Computed values

Ni3Zn [Pm-3m] by DFT (r2SCAN) -> volumetric mass density 9.10 g/cc, energy relative to competing phases 22 meV atom⁻¹, cohesive energy 3.96 eV/atom, DOS(EF) 0.62 per eV per atom
YCo₄B₃C [No. 11] by DFT-PBE -> atomic volume 9.6 Å³/atom